Simulation summary

According to HSE06-D3(BJ)//r2SCAN+rVV10, the etch step (*Si)3Si• + HCl(g) → (*Si)3SiCl + H(g) (the dangling bond taking Cl from HCl) on slab of Si(111) whose top-layer atoms are each capped with one H (1.15 nm² surface cell) (remark: not checked against measurements) has an adsorption energy before reaction (negative if bound) of -0.24 eV, a reaction energy (from the separated reactants to the separated products) of 0.25 eV, a reaction energy (from the separated reactants to the adsorbed products, before desorption) of 0.25 eV and a desorption energy of the gaseous product of 0.00 eV.
At the HSE06-D3(BJ)//r2SCAN+rVV10 with a CCSD(T) cluster correction level, the reaction H2O → OH* + H* (dissociative adsorption) on clean α-quartz SiO₂(0001) terminated with Si–O–Si bridges (1.44 nm² supercell) (remark: not checked against measurements) shows an adsorption energy before reaction (negative if bound) of -0.18 eV.